DFT results

Within transition-state theory on r²SCAN+rVV10 (no better than guessing on published processes), the initial uptake of HfI4 after the inhibitor butanal (100 Pa; a layer with a one-molecule gap in each cell wherever it stays) on clean Ru(0001) surface versus an a-HfO2 surface with 6.7 OH groups per nm² (partial pressure of the precursor: 10 Pa) (remark: this method missed its lab check on sticking probabilities; first steps on ideal surfaces, not a film's selectivity; one patch of a glass that a learned potential made; this approach missed its lab check on selectivity; uptake on HfO2 is rough; uptake on Ru(0001) may be too high) is found to have a log10(R_Ru(0001)/R_HfO2) for uptake at 150 °C of 0.0, a log10(R_Ru(0001)/R_HfO2) for uptake at 250 °C of 0.0 and a log10(R_Ru(0001)/R_HfO2) for uptake at 350 °C of 0.0.